Calculated properties

rhombohedral Sr3NaSbO6 (R-3c, No. 167), (01-12) slab, terminated by a half-occupied layer of NaSr, with O beneath; DFT-r2SCAN; displacement of surface sodium atoms away from the middle of the slab 0.07 Å; displacement of surface strontium atoms away from the middle of the slab -0.29 Å